Simulation summary

Sc₆InGa₅ (Immm, no. 71), neutral missing scandium atom (next to 6 Ga, 2 In and 6 Sc), 24-atom cell
functional: r2SCAN
mean density of states in a window of roughly ±0.4 eV centred on EF: 0.575 states/eV per atom

Y8C4Bi (C2/m), neutral Y vacancy (site 4 of 4), 26-atom cell
functional: r²SCAN+SOC
mean density of states in a window of roughly ±0.4 eV centred on EF: 0.563 states/eV per atom

Nb₆PtAl (Pm-3, no. 200)
functional: LDA
mean density of states in a window of roughly ±0.4 eV centred on EF: 1.187 states/eV per atom

La₂AgAl₇ (P4mm, no. 99)
functional: LAK
mean density of states in a window of roughly ±0.4 eV centred on EF: 0.326 states/eV per atom

Zn4Ag3 (I4/mmm)
functional: vdW-DF3-opt1
mean density of states in a window of roughly ±0.4 eV centred on EF: 0.240 states/eV per atom

hexagonal Ni₃N, phosphorus replacing nitrogen, 25% P
functional: PBEsol
mean density of states in a window of roughly ±0.4 eV centred on EF: 0.674 states/eV per atom

Cr3Si-type Nb₃Al, titanium replacing niobium, 1 in 24
functional: r2SCAN
mean density of states in a window of roughly ±0.4 eV centred on EF: 1.172 states/eV per atom

TiNi₄ (I4/m, no. 87)
functional: HSE06
mean density of states in a window of roughly ±0.4 eV centred on EF: 0.704 states/eV per atom
Hill shear modulus: 62.94 GPa
Young's modulus (Voigt–Reuss–Hill average): 171.2 GPa
C11: 277.1 GPa
C12: 152.3 GPa
C13: 182.6 GPa

Ni₇Zn (Fm-3m, no. 225), neutral zinc-on-nickel antisite (next to 10 Ni and 2 Zn), 32-atom cell
functional: r2SCAN
mean density of states in a window of roughly ±0.4 eV centred on EF: 0.959 states/eV per atom
DOS spin polarization near EF: -62.95 %
total spin magnetic moment of the cell: 15.61 μB
maximum atom-resolved spin moment: 0.763 μB

V₄MoCr₃ (Pmmm, no. 47), cobalt replacing chromium (14-fold site), 1 in 12
functional: vdW-DF2
mean density of states in a window of roughly ±0.4 eV centred on EF: 0.876 states/eV per atom

Ba₂SrCa (P4mm, no. 99)
functional: r²SCAN+SOC
mean density of states in a window of roughly ±0.4 eV centred on EF: 1.322 states/eV per atom

Sc₂Co₂Si (C2/m, no. 12), neutral missing cobalt atom, 35-atom cell
functional: HSE06
mean density of states in a window of roughly ±0.4 eV centred on EF: 0.573 states/eV per atom

RuAgO₃ (Pmmm, no. 47)
functional: LDA
mean density of states in a window of roughly ±0.4 eV centred on EF: 0.622 states/eV per atom

LaAuZnAs₂ (P3m1, no. 156), cadmium replacing zinc, 1 in 9
functional: HSEsol
mean density of states in a window of roughly ±0.4 eV centred on EF: 0.037 states/eV per atom

double perovskite Ba₂LiOsO₆
functional: AM05
mean density of states in a window of roughly ±0.4 eV centred on EF: 0.542 states/eV per atom

TaMo₃Se₄Te₄ (P1, no. 1), neutral interstitial tellurium, 24-atom cell
functional: r²SCAN+SOC
remark: doubtful: the cells may differ in a second way, such as a distortion that only some of them made, so their differences needn't come from the stated change
mean density of states in a window of roughly ±0.4 eV centred on EF: 0.231 states/eV per atom